Calculated properties

Task: estimate the r²SCAN+U result for Ba2CrF6 [P21/c, #14].
Answer: effective mass of electrons along the crystallographic c axis 40 m_e

Q: What does r2SCAN meta-GGA give for Li2NpO4 [Imma, #74]?
A: The me*[010] is 2.0 m_e and the conduction-band effective mass along a is 25 m_e.